Computed values

compound  symmetry  functional  hole conductivity effective mass (directional harmonic mean) [m_e]
BaCaZnP2  Cmc21  PBEsol+D3  0.590